DFT results

Crystal & Symmetry & System & Theory & Remark & Result \\
\hline
Ba2In2O5 & Ima2 & - & HSE06 (on a learned potential's structures, which DFT didn't relax again where its forces were small, with any size correction from that potential's own relaxations, and in HSE06's lattice) & - & copper interstitial migration energy along the most favorable pathway (HSE06) 0.876 eV \\
trigonal Ba$_{2}$CaO$_{3}$ & P$\bar{3}$m1, #164 & Al interstitial (Al$_\text{i}$) & a hydrogen-like model (on r²SCAN's band mass) & a hydrogen-like estimate & donor energy level below the bottom of the conduction band 0.01 eV; distance of the deepest charge transition level from the closer band edge 0.05 eV \\
monoclinic VSb$_{7}$As$_{24}$Te$_{48}$ & Cm, #8 & - & r²SCAN+rVV10 & - & K$_{0}$ 23 GPa \\
tetragonal InSn$_{2}$As(001) surface & I$\bar{4}$2d, #122 & - & r²SCAN+rVV10 & - & surface energy 0.6 J/m2 \\
tetragonal ScPd$_{7}$Ge$_{2}$ & I4/mmm, #139 & - & r2SCAN & - & calculated band gap 0.0 eV \\
pre-perovskite PbTiO$_{3}$ & I4/m, #87 & Al incorporated on the Ti sublattice (Al$_\text{Ti}$) & r²SCAN, against HSE06's band edges & - & distance of the deepest charge transition level from the closer band edge 0.79 eV; acceptor level position above E$_{v}$ 0.79 eV \\
Rb4MgF6 & R-3c & (12-32) surface & r²SCAN+rVV10 & - & surface energy 0.5 J/m2 \\
tetragonal CsRb$_{2}$SiF$_{7}$ & P4/mbm, #127 & - & HSE06 & - & calculated band gap 7.8 eV \\
trigonal TiTa$_{2}$C$_{3}$ & P$\bar{3}$m1, #164 & - & r2SCAN & - & D$_{calc}$ 11.42 g/cc; E$_{compound}$ − E$_{competing}$ phases 21 meV atom⁻¹; E$_{coh}$ 8.04 eV/atom; DOS at E$_{F}$ 0.29 per eV per atom \\
Hg2SnSiP4 & I-4 & interstitial Ni & r2SCAN & - & interstitial nickel binding energy -0.88 eV; lattice volume expansion due to a single nickel interstitial 8.1 Å^3; ΔM$_{tot}$ of the cell on adding one Ni atom 0.00 Bohr magnetons \\
Cu4TiTe4 & P-43m & - & HSE06 & - & calculated smallest direct gap 1.72 eV; calculated electronic band gap E$_{g}$ with SOC included 1.55 eV \\
hexagonal NaSnN & P6$_{3}$mc, #186 & - & the study of doping limits (r²SCAN, against HSE06's band edges) & - & depth of the n-type pinning level below the bottom of the conduction band -0.60 eV; p-type pinning energy relative to the VBM 0.07 eV \\